formula, space group, case, method, remark, ⁷³Ge Fermi contact hyperfine interaction [MHz], ⁷³Ge dipolar hyperfine constant T (A∥ = a_iso + 2T) [MHz]
rutile GeO2, P42/mnm, "Ag-on-Ge substitution (Ag_Ge), charge 0, spin 1/2, about D2h symmetry, nucleus: Ge with 6 O at 1.86 to 1.92 Å, 2.92 Å from the atom with the most spin, mean of 2 alike", HSE06, the isotropic part lacks core polarization, 2.17, -0.06
alpha-Ge, -, "substitutional Y atom (Y_Ge), at the measured lattice, charge 0, spin 1/2, about C3v symmetry, nucleus: Ge with 3 Ge at 2.51 to 2.52 Å and 1 Y at 3.58 Å, with the most spin", PBEsol on HSE06 geometries, this charge is never the stable one; probably depends on the cell's size; sensitive to the k-mesh; the isotropic part lacks core polarization, -147, -4.34
zinc-blende SiGe, F-43m, "vanadium (V, which isn't a vacancy) on Si's site, an ordered alloy, charge -1, spin 1, about Td symmetry, nucleus: Ge with 4 Si at 2.39 to 2.40 Å, 6.06 Å from the atom with the most spin, mean of 12 alike", HSE06, the isotropic part lacks core polarization, 1.20, 0.13